[DFT (LDA)] NbWS2Se2 (P-6m2, hexagonal), neutral vacancy on the tungsten sublattice, 24-atom supercell, referenced to the pure elements (remark: doubtful: it includes the strain energy of another functional's geometry): formation energy = 6.22 eV
[rSCAN] H2CdO2 (P-3m1), neutral O interstitial, under -1.6% of biaxial strain in the (0001) plane (on the ordered crystal's own axes), 45-atom cell, from the pure elements (remark: doubtful: it includes the strain energy of another functional's geometry): formation energy = 1.25 eV
[MACE-MPA-0 (machine-learned potential)] CsVBr3 (P6_3/mmc, hexagonal), neutral vacancy on the bromine sublattice, 30-atom supercell, referenced to the pure elements (remark: not the ground state): formation energy = 3.24 eV
[DFT-PBE] TaW2 (Fmmm, orthorhombic), neutral hydrogen interstitial, in the tungsten-rich limit, using a cell of 36 atoms: formation energy = 0.15 eV
[SevenNet-0 (machine-learned potential)] Na2AuSn (F-43m), neutral Au-on-Na antisite (next to 4 Na and 4 Sn), 32-atom cell, from the pure elements: formation energy = -0.27 eV
[PET-OMat-S (machine-learned potential)] Hf3ZrCN3 (R3m, rhombohedral), neutral vacancy on the hafnium sublattice (site 2 of 3), 32-atom supercell, referenced to the pure elements: formation energy = 2.29 eV
[PET-OMat-S+D3(BJ) (machine-learned potential)] MgZnCl4 (P2/m, monoclinic), neutral vacancy on the zinc sublattice, 24-atom supercell, referenced to the pure elements: formation energy = 5.31 eV
[PBE+D3(BJ)] AlCu (R-3m, rhombohedral), neutral antisite aluminum on the copper sublattice, in the aluminum-rich limit, using a cell of 32 atoms (remark: doubtful: it includes the strain energy of another functional's geometry): formation energy = -0.11 eV
[DFT-PBEsol] K2AlF5 (P4/mmm), neutral K interstitial, 32-atom cell, from the pure elements: formation energy = 1.37 eV
[PET-MAD-S 1.6 (machine-learned potential)] SnGe3Te4 (Cm, monoclinic), neutral vacancy on the tellurium sublattice (site 2 of 3), 24-atom supercell, referenced to the pure elements: formation energy = 1.65 eV
[PET-MAD-S 1.6 (machine-learned potential)] TiSn3S4Se4 (C2/m), neutral Sn-on-Se antisite, 24-atom cell, from the pure elements: formation energy = 1.18 eV
[SevenNet-0 (machine-learned potential)] L10 NiFe (P4/mmm), neutral Ni vacancy, 32-atom cell, Fe-rich: formation energy = 1.22 eV
[DFT (LDA)] Ge3Si3N8 (P31c, trigonal), neutral vacancy on the nitrogen sublattice (next to 1 Ge and 2 Si), 28-atom supercell, referenced to the pure elements (remark: doubtful: it includes the strain energy of another functional's geometry): formation energy = 4.94 eV
[revPBE] MgO (P42/mnm), neutral O vacancy, 32-atom cell, Mg-rich: formation energy = 0.81 eV
[DFT-r2SCAN] Nb3WSi8 (Immm, orthorhombic), neutral vacancy on the silicon sublattice (site 1 of 3), 36-atom supercell, referenced to the pure elements: formation energy = 2.95 eV
[DFT-r2SCAN] Ti2InN MAX phase, neutral vacancy on the nitrogen sublattice, 32-atom supercell, referenced to the pure elements: formation energy = 4.84 eV